Calculated properties

HSE run on InBi (indium bismuthide) [Cmce], neutral native indium interstitial (In(i)), periodic cell with 32 atoms finished: density of states within about 0.4 eV of the Fermi level = 0.446 states/eV per atom
LDA run on NiIn2Te4 [I-4], neutral indium vacancy (V(In)) (site 2 of 2), 35-atom host supercell, chemical potentials taken from the elemental phases (remark: doubtful: it includes the strain energy of another functional's geometry) finished: formation energy = 1.89 eV
PET-OMat-S (machine-learned potential) run on GeSi5 [P2], neutral Si vacancy (site 5 of 5), 48-atom cell, Ge-rich finished: formation energy = 3.44 eV
HISS run on Pd4In3Al [R3], neutral interstitial nitrogen atom (N(i)), periodic cell with 32 atoms (remark: doubtful) finished: density of states within about 0.4 eV of the Fermi level = 0.196 states/eV per atom
HSE run on Ge9C(11-20) surface [R3m], 3.9 Å thin film (remark: doubtful: it includes the strain energy of another functional's geometry) finished: surface energy = 0.65 J/m2
HSE06+D3(BJ) run on Nb2Pt3S8Se2 [P-3m1] finished: density of states within about 0.4 eV of the Fermi level = 0.259 states/eV per atom
GGA-PBEsol run on LiZnCl3, neutral lithium vacancy (V(Li)) in a sheet, periodic cell with 40 atoms finished: work function = 7.75 eV
r²SCAN run on Zr6NiSi5 [C2/m], dopants close together finished: shortest distance between the two Ni atoms = 2.456 Å